- La<sub>2</sub>NSF [C2/m]: PET-MAD-S 1.6 (machine-learned potential) (remark: without LO-TO splitting) highest zone-center phonon 509 cm⁻¹
- MgSc<sub>3</sub>Pt<sub>2</sub> [P4/mmm]: PET-OMat-S (machine-learned potential) (remark: without LO-TO splitting) highest zone-center phonon 287 cm⁻¹
- BaLiPt [P4/nmm]: PET-MAD-S 1.6 (machine-learned potential) (remark: without LO-TO splitting) highest zone-center phonon 367 cm⁻¹
- Ge<sub>2</sub>Nb<sub>2</sub>O<sub>7</sub> [C2/m]: MACE-MPA-0 (machine-learned potential) (remark: without LO-TO splitting) highest zone-center phonon 714 cm⁻¹
- HfV<sub>2</sub>N [P4/nmm]: PBEsol (remark: without LO-TO splitting) highest zone-center phonon 548 cm⁻¹
- FeMoSe<sub>4</sub> [P2/c]: r²SCAN (remark: without LO-TO splitting) highest zone-center phonon 290 cm⁻¹
- Mo<sub>2</sub>W<sub>5</sub> [R-3m]: EAM (force field) (remark: without LO-TO splitting) highest zone-center phonon 243 cm⁻¹
- MgHf2C [R3m]: HSE06 (remark: without LO-TO splitting) highest zone-center phonon 611 cm⁻¹
- Ca2LiZn3Al4 [P-4m2]: MACE-MPA-0 (machine-learned potential) (remark: without LO-TO splitting) highest zone-center phonon 378 cm⁻¹
- Lu<sub>6</sub>Zn<sub>4</sub>CdSi [Cmmm]: PET-MAD-S 1.6 (machine-learned potential) (remark: without LO-TO splitting) highest zone-center phonon 248 cm⁻¹
- NaMg5 [P6/mmm]: r²SCAN (remark: without LO-TO splitting) highest zone-center phonon 312 cm⁻¹
- Eu<sub>2</sub>PtCuAl<sub>4</sub> [Amm2]: r²SCAN (remark: without LO-TO splitting) highest zone-center phonon 341 cm⁻¹